Computed values

* C-doped Cu Σ19(116) grain boundary (interstitial site 1 + large-volume substitutional site): r2SCAN (on a learned potential's structure, mesh ang: 28, transmission mesh ang: 130) specific resistance 0.395 fΩ m²
* clean Mo Σ3(111) GB: r2SCAN (on a learned potential's structure, lead ang: 32, mesh ang: 28, transmission mesh ang: 130) specific resistance 0.77 fΩ m²